Computed values

Benzaldehyde adsorbed on amorphous HfO2 with 6.7 OH/nm² (A = 1.19 nm² per cell) was studied in r2SCAN+rVV10 (remark: one patch of a glass that a learned potential made), where its shortest distance from the molecule's O to the surface's Hf equals 2.36 Å and its net Bader charge of the adsorbed molecule equals 0.02 e.